Computed values

PET-OMat-S (machine-learned potential) gives Au4In2SnSb (space group Pmm2, no. 25) (remark: doubtful: the cell and its end members may not have kept one structure) an energy of mixing from Au4In3Sb and Au4Sn3Sb in the Pmm2 structure of 2.634 meV/atom.
PET-OMat-S (machine-learned potential) gives Au4InSn2Sb (space group Pmm2) (remark: doubtful: the cell and its end members may not have kept one structure) an energy of mixing from Au4In3Sb and Au4Sn3Sb in the Pmm2 structure of 0.741 meV/atom.